{"formula": "Cd", "sg": "P6_3/mmc", "case": "(0001) I2 intrinsic stacking fault", "xc": "DFT (r2SCAN)", "remark": "rough", "expansion normal to the fault [Å]": 0.10}
{"formula": "gaseous C2HCl3", "case": "name: trichloroethylene", "xc": "binary-encounter-Bethe (BEB) theory on Hartree-Fock orbitals with an ωB97M-V threshold", "remark": "not checked against measurements", "total electron-impact ionization cross section at 10 eV [Å²]": 0.0771, "total electron-impact ionization cross section at 12 eV [Å²]": 0.392, "total electron-impact ionization cross section at 15 eV [Å²]": 1.50, "total electron-impact ionization cross section at 20 eV [Å²]": 4.29, "total electron-impact ionization cross section at 30 eV [Å²]": 8.42, "total electron-impact ionization cross section at 50 eV [Å²]": 11.9}
{"formula": "V_O point defect at the 180° DW on (010) in o-HfO2 (Pca2_1)", "case": "with the tetragonal pattern reversed and the polar layers in register, which is locally Pbca, at +1% biaxial strain across the polar axis, charge +2, defect at (0.25, 0.25, 0.25) of the non-polar parent's cell, 4-fold O site, one defect per 53 Å² of wall, wall moving with oxygen crossing the cation plane", "xc": "LDA on r²SCAN+rVV10 geometries", "remark": "not checked against measurements; uncorrected for its images' field, which can attract the wall", "barrier for the wall to step through the defect (easier direction) [eV]": 1.204, "barrier for the wall to step through the defect (harder direction) [eV]": 1.247, "highest overall climb for the wall to pass the defect (easier direction) [eV]": 1.296, "highest overall climb for the wall to pass the defect (harder direction) [eV]": 1.297}
{"formula": "an isolated pair of neutral Si and Ge atoms", "case": "lowest electronic state found", "xc": "scalar-relativistic r²SCAN", "energy of the next electron configuration found above the lowest (0.25 Å apart) [eV]": 0.09, "energy of the next electron configuration found above the lowest (0.3 Å apart) [eV]": 0.18, "energy of the next electron configuration found above the lowest (0.35 Å apart) [eV]": 0.18, "energy of the next electron configuration found above the lowest (0.4 Å apart) [eV]": 0.47, "energy of the next electron configuration found above the lowest (0.45 Å apart) [eV]": 0.99, "energy of the next electron configuration found above the lowest (1.6 Å apart) [eV]": 0.75}
{"formula": "diamond cubic Si", "sg": "Fd-3m", "case": "interstitial As, charge +1, no free-carrier scattering", "xc": "r²SCAN + T-matrix and Boltzmann transport", "remark": "this method missed its lab check on dopants that give free carriers", "threshold defect concentration (lowering the lattice thermal conductivity at 300 K by 10%) [cm⁻³]": 2e+18, "threshold defect concentration (lowering the lattice thermal conductivity at 300 K by 50%) [cm⁻³]": 3.9e+19}
{"formula": "initially bare Mo(110), after adsorbing 4.8 F per nm²", "case": "0.84 nm² cell", "xc": "r²SCAN+rVV10", "remark": "from a provisional projection", "mean ICOHP of the intact back bonds to Mo before the modification (surface Mo bonded to 1 F of the added atoms) [eV]": -2.27, "mean ICOHP of the intact back bonds to Mo after the modification (surface Mo bonded to 1 F of the added atoms) [eV]": -2.18}
{"formula": "amorphous SiO2 with an OH coverage of 4.1 nm⁻²", "case": "etch step (*O)2SiF2 + HF(g) + HF(g) → (*O)SiF3 + *OH + HF(g) (HF breaking the Si-O back bond, with a second HF as the proton's relay; once the site has reacted with 1 HF), site with one Si atom initially bonded to two F (1.57, 1.57 Å) and two O (1.61, 1.61 Å), 1.45 nm² surface cell", "xc": "RPBE//r²SCAN+rVV10", "remark": "not checked against measurements; one patch of a glass that a learned potential made; one site of one small amorphous model; the surface is metastable, as it has a lower form", "co-adsorption energy of both molecules before reaction (negative if bound) [eV]": -0.66, "reaction energy (from the separated reactants to the separated products) [eV]": -0.38, "reaction energy (from the separated reactants to the separated products, at the best site found) [eV]": -0.44, "reaction energy (from the separated reactants to the adsorbed products, before desorption) [eV]": -0.56, "desorption energy of the gaseous product [eV]": 0.18}
{"formula": "dissociation of adsorbed MoI3 into adsorbed MoI2 and I on Mo/Si-terminated tetragonal MoSi2(110)", "xc": "r²SCAN+rVV10//rev-vdW-DF2", "remark": "this method puts whole depositions too far uphill", "reaction energy (each species adsorbed separately) [eV]": 0.29}
{"formula": "As_Se in free-standing monolayer 2H-WSe2", "xc": "hybrid DFT (HSE06)", "remark": "such sites, shapes and spins missed their lab check", "net spin moment (charge +1) [μB]": 0.0, "distance from the As atom to its nearest neighbour, W (charge +1) [Å]": 2.56, "Bader charge of the As atom (charge +1) [e]": -0.37, "net spin moment (charge 0) [μB]": 1, "distance from the As atom to its nearest neighbour, W (charge 0) [Å]": 2.54, "Bader charge of the As atom (charge 0) [e]": -0.39}
{"formula": "undercoordinated Si site (one dangling bond, back bonds to Ge, O and Si) with additional hydrogen near the interface of HfO2/SiO2 on (001)-oriented Si0.5Ge0.5 pseudomorphically strained to Si", "case": "depth 0.4 Å in Si0.5Ge0.5, interface 4 = lower (001) Si0.5Ge0.5 face meeting SiO2", "xc": "hybrid DFT (HSE06)", "remark": "one site in one model", "net spin moment (charge state 0) [μB]": 0.00}
{"formula": "the gas-phase dissociative electron attachment e⁻ + GeCl(NMe2) → Ge(NMe2) + Cl⁻", "xc": "ωB97M-V//ωB97X-D3(BJ)", "remark": "not checked against measurements", "thermochemical threshold energy at 0 K [eV]": 0.63}
{"formula": "gaseous Hf(OtBu)3⁻", "case": "singlet, anion of: tris(tert-butoxo)hafnium", "xc": "ωB97X-D3(BJ)", "zero-point energy [eV]": 10.216}
{"formula": "dissociative electron attachment to gas-phase SiCl(NH2)3 yielding Si(NH2)3⁻ + Cl", "xc": "PBE0-D3(BJ)//ωB97X-D3(BJ)", "remark": "not checked against measurements", "thermochemical threshold energy at 0 K [eV]": 4.39}
{"formula": "rutile TiO2/SnO2 (001) superlattice", "case": "space group P21/c, 2 cation layers alternating with 1, stress-free, rutile prototype axes with b ≥ a", "xc": "DFT (PBEsol)", "remark": "the same calculation in r2SCAN+rVV10 missed its lab check; the rutile cell can't hold a distortion that may lower it; undoped rutile TiO2 comes out much too soft", "soft-mode frequency along a [cm-1]": 197, "soft-mode frequency along b [cm-1]": 185, "soft-mode frequency along c [cm-1]": 217, "soft-mode share of the ionic permittivity along a": 0.77, "soft-mode share of the ionic permittivity along b": 0.85, "soft-mode share of the ionic permittivity along c": 0.26}
{"formula": "dissociative electron ionisation of an isolated RuClBr2 molecule into RuClBr⁺, atomic bromine and 2 outgoing electrons", "xc": "CCSD(T)//ωB97X-D3(BJ)", "remark": "not checked against measurements", "thermochemical threshold energy at 0 K [eV]": 11.47}
{"formula": "O substitutional at the Se site of freestanding single-layer 1T-SnSe2", "xc": "hybrid DFT (HSE06)", "remark": "a lower bound, as the guest's own compounds aren't counted; not checked against measurements", "formation energy when neutral (Sn-rich, with O from O2 gas) [eV]": -1.70, "formation energy when neutral (Se-rich, with O from O2 gas) [eV]": -1.09}
{"formula": "bare Ir(111) surface", "case": "surface Ir atom (bonded to H and 9 Ir; level with the adsorbate-free surface's top heavy atom; one of 2 alike) beside reacted PH3 (split into PH2 (on Ir) and H (on Ir)), surface coverage 0.98 nm⁻²", "xc": "PBEsol ΔSCF on r²SCAN+rVV10 geometries", "remark": "its lab check passed, but had no case like this; other products may be lower", "core-level Ir 4f7/2 binding energy (from the Fermi level, calibrated to one measured line) [eV]": 60.32, "core-level Ir 4f7/2 binding-energy shift (relative to the substrate's own line) [eV]": -0.49}
{"formula": "Al substituting for Zn at the 180° domain wall on (10-10) in wurtzite ZnO", "case": "IDB* boundary (zigzag), defect carrying charge +1, sheet density of one defect per 101 Å², wall translated with a flat profile", "xc": "r²SCAN+rVV10", "remark": "not checked against measurements", "barrier for the same area of wall without the defect [eV]": 1.500}
{"formula": "gaseous Co(CO)2(NO)(NCMe)", "case": "name: (acetonitrile)dicarbonyl(nitrosyl)cobalt", "xc": "ωB97M-V//ωB97X-D3(BJ)", "remark": "not checked against measurements; spin-contaminated; the ion is at best metastable", "adiabatic electron affinity [eV]": 0.13, "anion vertical detachment energy [eV]": 0.79}
{"formula": "initially bare monoclinic ZrO2(-111), after replacing 1.5 O per nm² by 2 Br each", "case": "reaction O(surface) + 2 HBr(g) → 2 Br(surface) + H2O(g), 1.33 nm² cell", "xc": "RPBE//r²SCAN+rVV10", "remark": "not checked against measurements", "mean reaction energy (from zero up to this coverage) [eV]": -1.24, "mean reaction energy (from 0.8 per nm² up to this coverage) [eV]": -1.10}
{"formula": "rupture of the Si–O bond in the Si(OH)2-O moiety of the Si(OH)2O(SiH2O)2 ring (a cluster mimicking strained SiO2) by HF in aqueous medium", "case": "3 extra explicit H2O, [etchant] = 1 M, associative pathway", "xc": "B3LYP-D4/C-PCM", "remark": "this method missed its lab check", "Gibbs energy rise at 25 °C (between the two points that set ωB97M-V's barrier) [kJ/mol]": 54.2}
{"formula": "the gas-phase dissociative ionization e⁻ + Si(NEtMe)(OMe)2 → Si(OMe)2⁺ + NEtMe + 2 e⁻", "xc": "B2GP-PLYP-D3(BJ)//ωB97X-D3(BJ)", "remark": "not checked against measurements", "thermochemical threshold energy at 0 K [eV]": 10.37}
{"formula": "NiSi(111) slab with Ni/Si termination and a SiF adsorbate layer", "case": "periodic surface cell of 1.16 square nanometres", "xc": "optB88-vdW//rev-vdW-DF2", "remark": "not checked against measurements; at best metastable in rev-vdW-DF2; lies above a mixture of thinner and denser layers in rev-vdW-DF2", "mean formation energy per adsorbate (12.1 per nm², against HF(g), SiH4(g) and H2(g)) [eV]": -1.19}
{"formula": "isolated slab with 3 metal-atom layers built from bulk non-polar Pbcn Hf0.5Zr0.5O2 in the (011) orientation", "case": "indices defined for lattice constants 4.9, 5.7, 5.2 Å, hafnium and zirconium occupying alternate planes, nothing adsorbed", "xc": "r²SCAN+rVV10", "remark": "the same calculation in HSE06 missed its lab check; it may have no barrier to the lower form; only metastable; the k-mesh can miss a band edge", "ionisation energy (from the bulk band edge, face with the higher vacuum level) [eV]": 7.13, "ionisation energy (from the bulk band edge, face with the lower vacuum level) [eV]": 6.70}